formula	space group	system	functional	remark	result
CdAl<sub>2</sub>Te<sub>4</sub>	I-42m, tetragonal	carriers: holes	HSE06 with spin-orbit coupling where it matters, at 300 K	-	density of states effective mass of holes calculated with the HSE06 hybrid functional 0.45 m_0
Mo<sub>9</sub>O<sub>23</sub>F<sub>8</sub>	P1, triclinic	-	r2SCAN+U+rVV10, with faces that a learned potential relaxed and DFT didn't	-	E<sub>f</sub> (5 nm NP, from slabs relaxed by MLIP, not DFT) -1.984 eV per atom
FeCo3C2	Pm	-	r2SCAN meta-GGA	-	elastic shear modulus 101 GPa; E-modulus 265 GPa
Na<sub>12</sub>Nb<sub>4</sub>O<sub>15</sub>(O<sub>2</sub>)	Cm, monoclinic	(20-1) slab	r2SCAN meta-GGA	may be polar	surface energy γ 0.8 J/m²
Li<sub>3</sub>Rh<sub>4</sub>AgCd<sub>4</sub>Sn<sub>4</sub>	P-43m, cubic	-	r2SCAN+rVV10	-	elastic shear modulus 24 GPa; E-modulus 67 GPa
Ti4Ta2C4Sb3	P-6m2	-	r2SCAN meta-GGA	-	formation energy -0.7 eV per atom
CaLa2Cu6	P6/mmm	-	r2SCAN meta-GGA	-	K<sub>0</sub> 67 GPa
Mg2Ti3O8	P4332	-	r2SCAN meta-GGA	-	self-trapping energy for holes 0.80 eV; self-trapped hole (STH) level above E<sub>v</sub> 2.13 eV
Cu2HgSiTe4	Pnma	-	r2SCAN+rVV10	-	total magnetic moment per atom 0.0 μ_B/atom
Y<sub>2</sub>MnIr<sub>5</sub>B<sub>2</sub>	P4/mbm, tetragonal	-	r2SCAN meta-GGA	with spin-orbit coupling	energy above the convex hull of competing phases 42 meV per atom
Zr<sub>2</sub>N<sub>2</sub>Te	P-3m1, trigonal	-	r2SCAN meta-GGA	-	mean surface energy of the equilibrium morphology 0.76 J/m²; Wulff area fraction of the main facet family 57 %; Wulff shape flatness 1.17; elongation of the Wulff shape 1; Wulff shape sphericity Ψ 0.88; energy of formation for a particle 5 nanometres in size -1.538 eV per atom
Hf3AsS3	P63/m	-	r2SCAN meta-GGA	-	ρ 7.28 g/cm3; energy above the convex hull of competing phases 80 meV per atom; atomisation energy per atom 5.91 eV per atom; density of states at the Fermi level 0.58 per eV per atom
Zr<sub>6</sub>In<sub>2</sub>C<sub>5</sub>	R-3m, rhombohedral	nonmagnetic calculation	r2SCAN meta-GGA	-	ρ 6.93 g/cm3; atomisation energy per atom 6.80 eV per atom; density of states at the Fermi level 0.189 per eV per atom
KNi<sub>2</sub>CoO<sub>4</sub>	Cmmm, orthorhombic	-	r2SCAN+U+rVV10	-	formation energy -1.2 eV per atom
CuSiO<sub>3</sub>	P-62m, hexagonal	-	r2SCAN+U+rVV10	-	ρ 3.65 g/cm3; energy above the convex hull of competing phases 65 meV per atom
TiB<sub>3</sub>O<sub>6</sub>	P6<sub>3</sub>cm, hexagonal	-	r2SCAN meta-GGA	-	ρ 2.47 g/cm3; energy above the convex hull of competing phases 40 meV per atom; atomisation energy per atom 6.71 eV per atom
BiOSe	I4/mmm, tetragonal	-	r2SCAN meta-GGA	-	ρ 8.14 g/cm3; energy above the convex hull of competing phases 39 meV per atom; atomisation energy per atom 3.38 eV per atom
LuV<sub>6</sub>S<sub>8</sub>	P2/m, monoclinic	-	r2SCAN meta-GGA	-	atomic volume 17 Å^3/atom
YPd2Sn	Fm-3m	-	r2SCAN meta-GGA	-	elastic shear modulus 21 GPa; E-modulus 58 GPa
MnGa<sub>2</sub>O<sub>4</sub>(11-20) surface	R-3, rhombohedral	-	r2SCAN+U	-	surface energy γ 1.1 J/m²
NaMoSe<sub>2</sub>	P-1, triclinic	nonmagnetic calculation	HSE06+D3	-	calculated min. direct gap 1.32 eV; ρ 6.24 g/cm3
InHf29N40	C2/m	-	r2SCAN meta-GGA	-	formation energy -1.8 eV per atom
AcPt<sub>2</sub>As<sub>2</sub>	Pnma, orthorhombic	-	r2SCAN meta-GGA	-	atomic volume 21 Å^3/atom
Cs4ZnTe5	C2/c	-	r2SCAN+rVV10	-	K<sub>0</sub> 19 GPa
YCu<sub>3</sub>I<sub>6</sub>	Pmn2<sub>1</sub>, orthorhombic	-	r2SCAN+rVV10	-	total magnetic moment per atom 0.0 μ_B/atom
WMn<sub>4</sub>Ni<sub>8</sub>Cd<sub>8</sub>	P4/m, tetragonal	-	r2SCAN meta-GGA	-	ρ 8.38 g/cm3; energy above the convex hull of competing phases 185 meV per atom; atomisation energy per atom 3.12 eV per atom; density of states at the Fermi level 0.37 per eV per atom
Co2HfSi	P63/mmc	-	r2SCAN meta-GGA	-	atomic volume 13 Å^3/atom
Li<sub>18</sub>CaMg<sub>2</sub>Hf<sub>6</sub>Zr<sub>6</sub>N<sub>24</sub>	P-3m1, trigonal	neutral vacant nitrogen site (Va<sub>N</sub>)	r2SCAN meta-GGA	-	total magnetic moment change ΔM upon vacancy formation 0.00 μ_B
Li4CaGd2Al2N6	C2/m	-	HSE06 hybrid DFT	-	calculated electronic band gap 3.2 eV
CsCa<sub>3</sub>O	Cmcm, orthorhombic	-	r2SCAN meta-GGA	-	ρ 2.00 g/cm3; energy above the convex hull of competing phases 79 meV per atom; atomisation energy per atom 3.16 eV per atom; density of states at the Fermi level 0.72 per eV per atom
Nb3Au2	I4/mmm	(110) surface	r2SCAN+rVV10	-	E<sub>vac</sub> − E<sub>F</sub> 4.8 eV
CaScAl3O7	P21	-	HSE06 hybrid DFT	-	atomic volume 12 Å^3/atom